We ran r²SCAN on WSi2 (I4/mmm) (C11b structure, under a constant hydrostatic pressure of 8 GPa, in tension along [001], other stresses relaxed, stress and strain counted from the hydrostatic state) and found that its transverse strain (perpendicular to the load and to [100], at 1% tensile strain) is -0.2 %, its transverse strain (perpendicular to the load and to [100], at 2.5% tensile strain) is -0.5 %, its transverse strain (perpendicular to the load and to [100], at 5% tensile strain) is -0.9 % and its transverse strain (perpendicular to the load and to [100], at 7.5% tensile strain) is -1.4 %. When IrO2 (P4_2/mnm) (rutile-type structure, in tension along [100], other stresses relaxed) is calculated with r²SCAN (remark: run without spin, though a magnetic state lies lower at the highest stress), the transverse strain (along [010], at 30% tensile strain) is -19.2 %, the transverse strain (along [010], at 32.5% tensile strain) is -20.3 %, the transverse strain (along [010], at 35% tensile strain) is -21.5 % and the transverse strain (along [010], at 37.5% tensile strain) is -22.4 %.